Crystal  Space group  Case  Functional  Remark  Smallest-magnitude principal value of the ²⁷Al hyperfine tensor [MHz]  Intermediate-magnitude principal value of the ²⁷Al hyperfine tensor [MHz]  Largest-magnitude principal component of A(²⁷Al) [MHz]
alpha-Al2O3  R-3c  Ir on Al's site, charge +1, spin 1/2, about C3 symmetry, nucleus: Al with 6 O at 1.84 to 1.99 Å, 3.57 Å from the atom with the most spin, mean of 3 alike  HSE06  the isotropic part lacks core polarization  0.69  0.79  2.85
wurtzite aluminum nitride  P63mc  complex of a Ge-on-Al substitution and a Ge-on-Al substitution, charge -1, spin 1/2, about Cs symmetry, nucleus: Al with 4 N at 1.85 to 1.89 Å, 5.0 Å from the atom with the most spin  HSE06  this charge is never the stable one; the isotropic part lacks core polarization  12.6  12.8  14.9